Computed values

According to r²SCAN+rVV10, Ge$_3$As$_2$Te$_6$ (space group #166) has a computed direct band gap with SOC of 0.09 eV.

According to HSE06, C11H11CuNO7 (space group P-1) has a largest unsigned sphere-projected magnetic moment among copper sites of 0.77 μ_B.

At the r2SCAN level, Ni$_2$Pd$_5$Pt$_2$ (space group #12) shows a bandgap calculated with spin–orbit coupling (SOC) of 0.00 eV.

According to r²SCAN+rVV10, Ba$_2$MgAs$_2$ (space group #36) has a formation energy from the elements of -1.27 eV/atom.

At the r2SCAN level, Y$_3$RuZn (space group #69) shows an elastic stiffness C44 of 19.9 GPa, an elastic stiffness C55 of 15.7 GPa and an elastic stiffness C66 of 3.1 GPa.

At the r2SCAN level, ZrTaCo (space group #70) shows a ρ × λ (worst axis) of 26.1 ×10⁻¹⁶ Ω m².

At the r²SCAN+U level, In2NpBr4Cl2 (space group C2/m) shows an indium 5s occupation number per atom of 1.9, an occupied In 5s band center relative to the valence band maximum of -1.90 eV, an indium 5p occupation number per atom of 0.7, a neptunium 6d occupation number per atom of 2.2, a neptunium 5f occupation number per atom of 3.8 and an occupied Np 5f band center relative to the valence band maximum of -1.40 eV.

According to r²SCAN+rVV10, Cs2MnVS4 (space group Fddd) has an average partial charge on cesium by Bader partitioning of 0.83 e, an average partial charge on manganese by Bader partitioning of 1.12 e, an average partial charge on vanadium by Bader partitioning of 1.51 e and an average partial charge on sulfur by Bader partitioning of -1.07 e.

At the r2SCAN level, LaPdP (space group #194) shows an interband imaginary permittivity ε″ at 0.5 eV of 0.80, an interband imaginary permittivity ε″ at 0.75 eV of 1.6, an interband imaginary permittivity ε″ at 1 eV of 1.9, an interband imaginary permittivity ε″ at 1.25 eV of 4.7, an interband imaginary permittivity ε″ at 1.5 eV of 15 and an interband imaginary permittivity ε″ at 2 eV of 19.

At the r2SCAN level, Li$_2$UHf$_2$Se$_6$ (space group #12) shows a shortest Li–Se bond length of 2.69 angstrom, a shortest Hf–Se bond length of 2.70 angstrom and a shortest U–Se bond length of 2.89 angstrom.

At the r²SCAN+rVV10 level, Y4PtTe2Se (space group P2/m) shows a DOS at E$_F$ of 0.50 per eV per atom.

At the r²SCAN+U+rVV10 level, orthorhombic CuGeO3 (space group Pmma) shows a Néel temperature T$_N$ of 14 K, a MFA critical temperature T$_c$ of 46 K, a Weiss constant θ of -68 K, a spin-wave bandwidth of 22 meV and a max. magnon speed of 6.9 km s⁻¹.

At the r²SCAN+rVV10 level, C$_{16}$H$_{13}$BrFN$_3$O$_2$S (space group #2) shows a shortest C–H bond length of 1.08 angstrom, a shortest C–N bond length of 1.29 angstrom, a shortest C–F bond length of 1.35 angstrom, a C–C nearest-neighbor distance of 1.37 angstrom, a shortest O–S bond length of 1.44 angstrom and a shortest C–Br bond length of 1.90 angstrom.

At the r²SCAN+rVV10 level, Ge2SiSe4 (space group P21/c) shows a pressure derivative of the band gap of -227 meV/GPa, a computed volumetric deformation potential of the energy gap of 4.27 eV, a computed change in the smallest direct energy gap per unit volumetric strain of 4.33 eV and a bulk modulus −V(∂P/∂V) of 18.8 GPa.

According to r²SCAN+rVV10, Y$_3$Se$_2$S$_2$ (space group #12) has an unscreened Drude plasma frequency ħω_p of 3.21 eV, an unscreened plasma energy (minimum over polarisation directions) of 2.87 eV, a lowest plasmon energy ħω_pl of 1.52 eV, an energy width of the transparent range above the plasmon of 1.58 eV, an opaque-surface solar absorptance α$_{sol}$ of 69 % and a luminous transmittance of a 10 nm thick film of 90 %.

According to r²SCAN+rVV10, La2InBi4 (space group P-4m2) has an electric field gradient V$_{zz}$ at La of -3.69 ×10²¹ V/m², a La-site field-gradient asymmetry parameter of 0.66, a magnitude of the La quadrupole coupling constant of 18.4 MHz, a highest nuclear quadrupole resonance frequency of lanthanum of 3.76 MHz, an electric field gradient V$_{zz}$ at In of -2.82 ×10²¹ V/m² and an In-site field-gradient asymmetry parameter of 0.00.

At the r2SCAN level, Sc4MgCuGa2 (space group R-3m) shows a plasma frequency of 2.76 eV, a root-mean-square Fermi velocity of 2.74 ×10⁵ m/s, a product of resistivity and mean free path of 19.4 ×10⁻¹⁶ Ω m², a lowest Drude plasma frequency of 2.70 eV, a plasma frequency along the direction where it is highest of 2.89 eV and a figure of merit ρλ along the optimal transport axis of 18.9 ×10⁻¹⁶ Ω m².

At the r²SCAN shifted to the HSE06 gap level, α′-AlH$_3$ shows a refractive index in the long-wavelength limit of 1.86, a clamped-ion dielectric permittivity ε(∞) of 3.44, an index of refraction at 589 nm of 1.90, a zero-frequency electronic birefringence Δn(0) of 0.007, an optical anisotropy Δn (589 nm) of 0.007 and an Abbe number (ν$_d$) of 26.

At the r2SCAN level, Na$_2$YMoO$_4$(PO$_4$) (space group #73) shows a pressure derivative of the band gap of 7.9 meV/GPa, a computed volumetric deformation potential of the energy gap of -0.50 eV, a computed change in the smallest direct energy gap per unit volumetric strain of -0.50 eV and a bulk modulus −V(∂P/∂V) of 63.4 GPa.

At the r²SCAN+rVV10 shifted to the HSE06 gap level, C$_6$H$_6$B$_2$O$_4$F$_2$ (space group #2) shows a refractive index in the long-wavelength limit of 1.74, a clamped-ion dielectric permittivity ε(∞) of 3.04, an index of refraction at 589 nm of 1.79, a zero-frequency electronic birefringence Δn(0) of 0.391, an optical anisotropy Δn (589 nm) of 0.445 and an Abbe number (ν$_d$) of 21.

At the r²SCAN+U+rVV10 level, Cd5Mn3Cl16 (space group Cm) shows a net magnetic moment μ of 0.21 μB/atom.

At the r2SCAN level, VMoMnFeAl (space group #160) shows a vanadium 3d occupation number per atom of 3.9, a centre of gravity of the occupied V 3d states with respect to the Fermi energy of -2.15 eV, a molybdenum 4d occupation number per atom of 5.5, a centre of gravity of the occupied Mo 4d states with respect to the Fermi energy of -2.62 eV, a manganese 3d occupation number per atom of 5.6 and a centre of gravity of the occupied Mn 3d states with respect to the Fermi energy of -3.03 eV.

At the r²SCAN+U level, La$_2$MgMnO$_6$ (space group #12) shows an average atomic basin volume of lanthanum from Bader analysis of 17.3 Å^3, an average atomic basin volume of magnesium from Bader analysis of 4.3 Å^3, an average atomic basin volume of manganese from Bader analysis of 6.4 Å^3 and an average atomic basin volume of oxygen from Bader analysis of 11.9 Å^3.

At the r²SCAN shifted to the HSE06 gap level, Rb$_2$MgMnH$_6$ (space group #164) shows a computed absorption edge offset above E$_g$ of 0.59 eV, a direct absorption edge (α = 10 μm⁻¹) of 3.38 eV, an α$_{direct}$ at λ = 589 nm of 0.00 per μm and a limiting efficiency of a 0.5-micrometre-thick solar cell based on the direct absorption spectrum of 2.6 %.

According to r²SCAN + SOC, MnFe$_2$Ir (space group #123) has a MAE/V of 11.6 MJ/m³, an E$_{MAE}$ of 1.2 meV per magnetic atom, an anisotropy field B$_a$ of 70 T, a magnetic hardness parameter of 9.16, an upper bound on (BH)_max of 34 kJ/m³ and a magnetic polarization J (spin only) of 0.42 T.

At the r²SCAN+rVV10 shifted to the HSE06 gap level, Cs2YPuSe4 (space group P2/m) shows an index of refraction at 589 nm almost perpendicular to the ab-plane of 2.30, a real part of the refractive index at 589 nm with the electric field 4° off the a axis of 2.55 and a RI at 589 nm (along b) of 2.57.

At the r2SCAN level, Rb$_2$ZrF$_6$ (space group #164) shows an electric field gradient V$_{zz}$ at Rb of -1.61 ×10²¹ V/m², a Rb-site field-gradient asymmetry parameter of 0.00, a magnitude of the Rb quadrupole coupling constant of 5.21 MHz, a highest nuclear quadrupole resonance frequency of rubidium of 2.61 MHz, an electric field gradient V$_{zz}$ at Zr of 4.76 ×10²¹ V/m² and a Zr-site field-gradient asymmetry parameter of 0.00.

At the r2SCAN level, EuNi$_5$P$_3$ (space group #63) shows a N_5d(E$_F$) of Eu in states/(eV·Eu atom) of 0.37, a N_4f(E$_F$) of Eu in states/(eV·Eu atom) of 0.52, a N_3d(E$_F$) of Ni in states/(eV·Ni atom) of 0.54 and a N_3p(E$_F$) of P in states/(eV·P atom) of 0.31.

According to r2SCAN, CaRh$_4$O$_8$ (space group #166) has a DOS at E$_F$ of 0.33 per eV per atom.

According to r2SCAN, NTlYb3 (space group Pm-3m) has a reflectance at 450 nm of 37 %, a reflectance at 550 nm of 33 %, a reflectance at 633 nm of 34 % and a reflectance at 650 nm of 34 %.

According to HSE06, KCu$_4$AsS$_4$ (space group #4) has a computed E$_g$ of 2.25 eV.

At the r2SCAN level, MoP$_2$O$_6$(P$_2$O$_7$) (space group #19) shows a molybdenum 4d occupation number per atom of 3.4, an occupied Mo 4d band center relative to the valence band maximum of -5.63 eV, a phosphorus 3p occupation number per atom of 1.1, an occupied P 3p band center relative to the valence band maximum of -5.59 eV, an oxygen 2p occupation number per atom of 4.9 and an occupied O 2p band center relative to the valence band maximum of -3.21 eV.